First-principles data

Formula & Symmetry & Case & Theory & Remark & Result \\
\hline
tetragonal Na-Sn compound NaSn₅ & P4̄2₁m, no. 113 & - & r2SCAN meta-GGA & - & average DOS within approximately ±0.4 eV of the Fermi level 0.211 states/eV per atom \\
cubic titanium disulfide & Fd3̄m, no. 227 & at 6 gigapascals & GFN1-xTB (tight binding) & without LO-TO splitting & top zone-centre optical mode 380 1/cm \\